Simulation summary

Sc5MoN6 in C2/m, O_N (site 2 of 2), 1 of 18 replaced by PBEsol+DMFT -> max. long-lived d moment (PM state) 1.028 μ_B, instantaneous d-shell moment (maximum over sites) 1.947 μ_B
Bi4V2O11 in P-1, neutral Va_O (site 4 of 6), pure-element reservoirs, 34-atom supercell by DFT-r2SCAN -> energy of formation 5.48 eV
TaIr in Pmma by OFR2 -> density of states within about 0.4 eV of the Fermi energy 0.767 states/eV per atom
Ca2Pt2In3Sn in Cm, Zr substituting for Ca (next to 8 In, 3 Pt and 2 Sn), 1 in 8 by r2SCAN+SOC (remark: doubtful: it includes the strain energy of another functional's geometry) -> ΔE_sub 1.08 eV
Hf2Ta2NbC5 in I4/mmm by DFT-r2SCAN -> formation energy from the elements -0.90 eV per atom
Sn3Ge3Se2Te4 in P1, neutral Se_i, pure-element reservoirs, 24-atom supercell by DFT-r2SCAN (remark: doubtful: it includes the strain energy of another functional's geometry) -> energy of formation 1.85 eV
PuCoAl in P-62m, Lu_Pu, 1 of 9 replaced by DFT-PBEsol (remark: doubtful) -> cell length a 6.585 angstrom, c-axis lattice parameter 3.915 angstrom, ⟨dNN⟩ (dopant site, 15-fold coordination) 3.082 angstrom, volume change per atom -0.247 %
Sr3AlO in Pm-3m by MACE-MPA-0 (machine-learned potential) -> bulk elastic modulus 39 GPa